TiN(100) (clean surface), tetrakis(dimethylamido)hafnium adsorbed on a full inhibitor layer of acetylacetone (enol) (bound by Hacac → C5H7O2* + ½ H2; 3.4 per nm²), surface cell area 1.78 nm², p = 10 Pa; transition-state theory on r²SCAN+rVV10 (remark: not checked against measurements; its electronic state is in doubt; with estimated vibrations); log10 of the equilibrium site occupancy (fraction of sites) by the intact molecule at 250 °C, neglecting reactions: -9.3
amorphous SiO2 surface bearing 4.1 OH groups per nm², Mo(C6H6)2 adsorbed on a full inhibitor layer of bis(dimethylamino)dimethylsilane (bound by SiMe2(NMe2)2 + H* → SiC4H12N* + C2H7N; 2.1 per nm²), less one molecule per cell,, surface cell area 1.45 nm², p = 10 Pa; transition-state theory on r²SCAN+rVV10 (remark: not checked against measurements; a structure isn't fully relaxed; one patch of a glass that a learned potential made; the reference layer relaxed to a lower form; the slab has a lower form; with estimated vibrations); log10 of the equilibrium site occupancy (fraction of sites) by the intact molecule at 250 °C, neglecting reactions: -6.3
amorphous Ta2O5 surface bearing 4.7 OH groups per nm², H2 adsorbed on a full inhibitor layer of bis(dimethylamino)dimethylsilane (bound by SiMe2(NMe2)2 + H* → SiC4H12N* + C2H7N; 3.1 per nm²), surface cell area 1.27 nm², p = 10 Pa; transition-state theory on optB88-vdW//r²SCAN+rVV10 (remark: r2SCAN+rVV10 missed its lab check on layers' densities and losses; one patch of a glass that a learned potential made; the slab has a lower form); log10 of the equilibrium site occupancy (fraction of sites) by the intact molecule at 250 °C, neglecting reactions: -6.4
amorphous Si3N4 with 4.3 NH2 and 4.3 NH per 100 Å² of surface, WCl5 adsorbed on a full inhibitor layer of acetic acid (bound by AcOH + NH2* → C2H3O2* + NH3; 4.3 per nm²), less one molecule per cell,, surface cell area 1.16 nm², p = 10 Pa; transition-state theory on rev-vdW-DF2//r²SCAN+rVV10 (remark: not checked against measurements; one patch of a glass that a learned potential made; the slab has a lower form; with estimated vibrations); log10 of the equilibrium site occupancy (fraction of sites) by the intact molecule at 400 °C, neglecting reactions: -5.8